Computed values

Cu₂CaSrO₄ (space group I4/mmm) by HSE06 -> computed bandgap 2.3 eV
SnCuLa₂Se₅ (space group Cmc2₁) by r²SCAN+rVV10 -> Bader volume averaged over La sites 21.5 Å³, Bader volume averaged over Cu sites 14.2 Å³, Bader volume averaged over Sn sites 20.5 Å³, Bader volume averaged over Se sites 28.7 Å³
Ga₂La (space group I4₁/amd) by r²SCAN -> Fermi-level density of states 0.57 per eV per atom
SnIn₅ (space group R32) by r²SCAN -> electron occupation of the 5p subshell per tin atom 2.3, occupied Sn 5p band centre relative to EF -3.00 eV
MgCuAg2 (space group I-4m2) by r²SCAN -> Im ε_inter at ħω = 3 eV 9.7, Im ε_inter at ħω = 5 eV 3.3
PtO₂ (platinic oxide) (space group R-3m) by r²SCAN+rVV10 -> cohesive energy including spin-orbit coupling 4.39 eV per atom
AgPd₃Ti₈ (space group P4/mmm) by r²SCAN -> electron occupation of the 3d subshell per titanium atom 2.9, occupied Ti 3d band centre relative to EF -1.48 eV, electron occupation of the 4d subshell per palladium atom 9.2, occupied Pd 4d band centre relative to EF -4.10 eV, electron occupation of the 4d subshell per silver atom 9.7, occupied Ag 4d band centre relative to EF -5.38 eV
CaCoSnO4 (space group Imma) by r²SCAN+U -> magnetic moment per atom 0.0 Bohr magnetons per atom
NaKTeO₃ (space group P-3) by r²SCAN + SOC -> valence-band spin splitting 0.00 meV, valence-band spin-splitting strength αv 0.00 eV Å, magnitude of the conduction-band spin splitting 0.00 meV, conduction-band spin-splitting coefficient α 0.00 eV Å
Ir₃NiHf₄ (space group I4/mmm) by r²SCAN -> magnetic moment per atom 0.0 Bohr magnetons per atom
ZrHfAs₂Se₂ (space group Imm2) by r²SCAN -> Zr quadrupolar coupling constant CQ (absolute value) 13.4 MHz, highest-frequency Zr NQR line 3.88 MHz, EFG tensor eigenvalue Vzz for As 21.4 ×10²¹ V/m², asymmetry parameter of the electric field gradient at As 0.39, As quadrupolar coupling constant CQ (absolute value) 161 MHz, highest-frequency As NQR line 82.3 MHz
AgSeO3 (space group P-1) by HSE06 -> computed minimum direct energy gap 2.02 eV